DFT results

Compound & System & Theory & Remark & ⁷¹Ga quadrupolar coupling constant C_Q [MHz] \\
\hline
low-density amorphous structure of InGaZnO$_4$ at 4.75 grams per cubic centimetre & Ga atom (bonded to 4 O at 1.80 to 1.93 Å), defect-free, quenched sample 5 & HSE06 on r2SCAN geometries & such values missed their lab check; a learned potential made the glass; the sign means little, as η is near 1 & -24.0 \\